Simulation summary

1. In2CuLa in Cmcm: PET-OMat-S (machine-learned potential) V/N 23.8 Å³ per atom
2. Mn6Ge2P in P-62m: MACE-MPA-0 (machine-learned potential) V/N 12.9 Å³ per atom